DFT results

crystal	space group	functional	result
2H-CrCuO2	-	r²SCAN+U	E(lowest collinear) − E(spin spiral) 0.6 meV per magnetic atom; spin-spiral period length 2π/q 4 angstrom; deviation from collinearity of the nearest mutually rotated spins in the spin spiral 60 degrees; spin-spiral rotation angle per unit length 808 ° per nm
Mn2O5Y2	C2/m	r²SCAN+U	E(lowest collinear) − E(spin spiral) 0.0 meV per magnetic atom; spin-spiral rotation angle per unit length 0 ° per nm; deviation from collinearity of the nearest mutually rotated spins in the spin spiral 0.00 degrees; relative reduction in the energy cost of a spin twist due to competing magnetic couplings 10 %
CoMnO4Zn2	Pm	r²SCAN+U+rVV10	E(lowest collinear) − E(spin spiral) 7.7 meV per magnetic atom; spin-spiral rotation angle per unit length 335 ° per nm; spin-spiral period length 2π/q 11 angstrom; deviation from collinearity of the nearest mutually rotated spins in the spin spiral 70 degrees
BaMnO4Pb	I4mm	r²SCAN	E(lowest collinear) − E(spin spiral) 0.0 meV per magnetic atom; spin-spiral rotation angle per unit length 0 ° per nm; deviation from collinearity of the nearest mutually rotated spins in the spin spiral 0.00 degrees; relative reduction in the energy cost of a spin twist due to competing magnetic couplings 25 %
MnMoN2	P6_3/mmc	r²SCAN	E(lowest collinear) − E(spin spiral) 7.0 meV per magnetic atom; spin-spiral period length 2π/q 4 angstrom; deviation from collinearity of the nearest mutually rotated spins in the spin spiral 60 degrees; spin-spiral rotation angle per unit length 820 ° per nm
CoMnGaO4	Imma	r²SCAN+U+rVV10	E(lowest collinear) − E(spin spiral) 0.0 meV per magnetic atom; spin-spiral rotation angle per unit length 0 ° per nm; deviation from collinearity of the nearest mutually rotated spins in the spin spiral 0.00 degrees
grattarolaite (Fe3O7P)	-	r²SCAN+U+rVV10	E(lowest collinear) − E(spin spiral) 0.0 meV per magnetic atom; spin-spiral rotation angle per unit length 0 ° per nm; deviation from collinearity of the nearest mutually rotated spins in the spin spiral 0.00 degrees